Computed values

## dissociation of gaseous (CH2SiH3)2 into SiH3CH2CH2 and SiH3, parent molecule: 1,4-disilabutane
ωB97M-V//ωB97X-D3(BJ) results
remark: not checked against measurements
bond dissociation energy D_0: 3.54 eV

## gas-phase dissociation C5Me5H → C5Me5 + H, parent molecule: pentamethylcyclopentadiene
B2GP-PLYP-D3(BJ)//ωB97X-D3(BJ) results
remark: not checked against measurements
bond dissociation energy D_0: 3.27 eV

## gas-phase dissociation Ga(tBu)2 → Ga(tBu) + tBu
B2GP-PLYP-D3(BJ)//ωB97X-D3(BJ) results
remark: not checked against measurements
bond dissociation energy D_0: 1.02 eV

## the gas-phase dissociation CH3CHF2 → CHF2 + CH3, parent molecule: 1,1-difluoroethane
B2GP-PLYP-D3(BJ)//ωB97X-D3(BJ) results
remark: not checked against measurements
bond dissociation energy D_0: 4.00 eV